- initially bare Si(100), with buckled dimers (p(2×2)), after adsorbing 1.7 HBr per nm², removal of one surface atom as SiBr2(g), 1.18 nm² cell: HSE06//r2SCAN+rVV10 (remark: not checked against measurements; an upper bound) energy required for removal at the least strongly held site found, any ligands being taken from the surface 5.52 eV